{"formula": "LaW2Ge2C", "sg": "P4/mmm", "xc": "DFT (r2SCAN)", "electrons per atom (filled shells, La 5d)": 2.1, "band centre from the Fermi level (filled shells, La 5d) [eV]": -3.43, "electrons per atom (filled shells, La 4f)": 0.2, "band centre from the Fermi level (filled shells, La 4f) [eV]": -1.69, "electrons per atom (filled shells, W 5d)": 4.9, "band centre from the Fermi level (filled shells, W 5d) [eV]": -3.16}